DFT results

DFT (r2SCAN) predicts that a neutral S interstitial in PtTiNb2S8 (space group P3m1) (36-atom cell, from the pure elements) (remark: doubtful: it includes the strain energy of another functional's geometry) has a formation energy of 1.88 eV.

hybrid DFT (HSE06) gives Cu substituting for Au in LaAuSi (space group P63/mmc) (25% Cu) a density of states within about 0.4 eV of the Fermi level of 0.373 states/eV per atom.

HISS predicts that a (10-10) film of Y3PTe2 (about 11 Å thick (on the ordered crystal's own axes)) has a work function of 3.47 eV.

DFT (PBEsol) predicts that Hf2ZrN (space group Pnna) has a formation energy of -1.02 eV per atom.